compound; functional; rms atomic displacement of magnesium per Cartesian direction at 298 K [Å]; rms atomic displacement of molybdenum per Cartesian direction at 298 K [Å]; rms atomic displacement of oxygen per Cartesian direction at 298 K [Å]
majindeite (Mo3Mg2O8); r2SCAN+U; 0.069; 0.053; 0.069